Compound & System & Theory & W-O distance (bond to the leaving group) [Å] & Magnitude of the imaginary frequency [cm-1] & W-F distance (forming bond) [Å] & Angle between the forming bond and the bond to the leaving group [degrees] \\
\hline
first transition state for cleavage of the W–O bond in the WO3 cluster model WO2(OH)-OWO2OH by HF2⁻ in aqueous solution & 4 further explicit waters, etchant at 1 mol/L, a path on which the metal first binds the new group; at this point: W-F forms and H transfer & B3LYP-D4/C-PCM & 1.882 & 94 & 3.081 & 70 \\